With optB88-vdW//rev-vdW-DF2, we obtain for adsorbed AlHBr on Al/Sc-terminated Al3Sc(111) (remark: the same calculation in rev-vdW-DF2 missed its lab check) a ΔE_form with Al(s) and HBr(g) as reference states of -2.13 eV.

Calculations on the H interstitial near the SiO2/Si(001) interface (model 2) (0.1 Å into the Si from interface 2, bonded to 2 Si at charge +1, bonded to 1 Si at charge -1, Fermi level at the VBM of Si, against H2 molecules) with HISS (remark: one site in one model; not checked against measurements) yield a ΔHf (q = 0) of 0.86 eV.

Calculations on NH adsorbed on Al/Ni-terminated NiAl(110) with optB88-vdW//rev-vdW-DF2 (remark: the same calculation in rev-vdW-DF2 missed its lab check) yield a reaction energy of formation from gaseous NH3 and gaseous H2 of -0.42 eV.

Calculations on Ru(10-15) with adsorbed CN with optB88-vdW//rev-vdW-DF2 (remark: the same calculation in rev-vdW-DF2 missed its lab check) yield a reaction energy to form it from the gases CH4, NH3 and H2 of 0.80 eV.

Calculations on CF2C(O)CHC(CF2)O adsorbed on Cu(111) with RPBE//rev-vdW-DF2 (remark: the same calculation in rev-vdW-DF2 missed its lab check) yield a ΔE_form (ref. H2O(g), CH4(g), HF(g), H2(g)) of 13.18 eV.

With rev-vdW-DF2, we obtain for Mo(C6H6) adsorbed on Si-terminated t-MoSi2(112) (remark: this method missed its lab check) a formation energy relative to Mo(s), CH4(g) and H2(g) of 4.47 eV.

Calculations on self-trapped holes (a peroxide at charge +2) in amorphous InGaZnO4 of low density (4.75 g/cm³) (on atoms within a few Å of an O site at the top of the valence band, originally bonded to Zn at 2.00 Å, Zn at 2.07 Å, Zn at 2.18 Å, In at 2.20 Å, Fermi level at the conduction band minimum, against the perfect film) with DFT-HSE06 (remark: a learned potential made the glass; not checked against measurements, and a related check on crystals missed; a single hole may be bound too weakly; one site in one model) yield a charged-state formation energy (q = +1) of 2.20 eV.

Calculations on interstitial oxygen in amorphous indium gallium zinc oxide (In:Ga:Zn = 1:2:1) (at a site where it rests at charge 0 as a peroxide ion, with O bonded to Ga at 1.87 Å, Zn at 2.22 Å, and O bonded to Zn at 1.96 Å, In at 2.15 Å, Fermi level at the conduction band minimum, against ½O2) with DFT-r2SCAN (remark: a learned potential made the glass; not checked against measurements, and a related check on crystals missed; one site in one model) yield a charged-state formation energy (q = 0) of 1.08 eV and a charged-state formation energy (q = -2) of -0.58 eV.